Sb$_3$Se$_2$ in R$\bar{3}$m, No. 166, -1.2% equibiaxial strain in (0001) by DFT-r2SCAN → volume 28 Å³/atom
cadmium mercury zinc telluride Cd$_3$HgZn$_2$Te$_6$ in Cm, No. 8 by DFT-r2SCAN → lowest optical phonon at the zone centre (negative if imaginary) 23.62 cm⁻¹
TaNi2Si2 in I4/mmm by DFT-PBEsol (remark: without LO-TO splitting) → top optical phonon 564 cm-1
intermetallic AgPtCu in P4/nmm, No. 129 by optB88-vdW → volume 15 Å³/atom
Sn$_2$Ge$_9$Si in P3m1, No. 156 by SevenNet-0 (machine-learned potential) → volume 25 Å³/atom
alpha-MoB, -0.8% equibiaxial strain in (100) by DFT-r2SCAN → lattice constant c 16.83 Å, density 8.704 g/cm³, mean distance to the nearest neighbour 2.086 Å, shortest distance from Mo to its first shell of neighbours 2.307 Å, longest distance from Mo to its first shell of neighbours 2.485 Å, strain normal to the (100) plane 0.556 %; vs measured: unstrained MoB (tetragonal, I41/amd): a = 3.11, c = 16.95 Å; unstrained MoB (α, I41/amd): density 8.65 g/cm³
Ga$_4$Al$_2$P$_3$As$_3$ in P$\bar{4}$m2, No. 115, +4.5% [100] uniaxial strain by DFT-r2SCAN → static permittivity 12
Ge$_4$P$_5$N$_3$ in R3, No. 146 by PET-OMAD-S (machine-learned potential) → bulk modulus 93 GPa